Simulation summary

Q: What does PET-MAD-S 1.6 (machine-learned potential) give for the (100) surface of Rh3Pt7 in C2/m (6.9 Å film)?
A: The specific surface energy is 2.2 J m-2.

Q: What does HSE06 give for a (110) slab of intermetallic Hf2CrIn in P4/mmm, tetragonal (film 4.6 angstroms in thickness) (remark: doubtful: it includes the strain energy of another functional's geometry)?
A: The specific surface energy is 2.0 J m-2.